Simulation summary

Q: What does SOGGA give for Fr2HCl (R-3m)?
A: The theoretical widest gap near the Fermi level is 2.599 eV and the theoretical gap between filled and empty levels is 2.599 eV.

Measurements on CuScO2 (phase not stated) find an optical gap of 3.3 eV.
Q: What does BLYP give for 2H-CuScO<sub>2</sub>?
A: The theoretical widest gap near the Fermi level is 2.548 eV and the theoretical gap between filled and empty levels is 2.548 eV.